First-principles data

compound, space group, method, result
GaSb3O6, No. 161, r²SCAN+rVV10, calculated density 4.62 g/cc; signed distance to the hull of all other phases (positive above) 114 meV atom⁻¹; cohesive energy (E_coh) 4.36 eV/atom
SrSc2TiS6, No. 12, r²SCAN+rVV10, calculated density 2.91 g/cc; signed distance to the hull of all other phases (positive above) 33 meV atom⁻¹; cohesive energy (E_coh) 5.44 eV/atom
LuReN3(120) surface, No. 62, DFT-r2SCAN, electron work function 4.7 eV
ZnB4Sb3, No. 63, r²SCAN+rVV10, magnetic moment per atom 0.0 Bohr magnetons per atom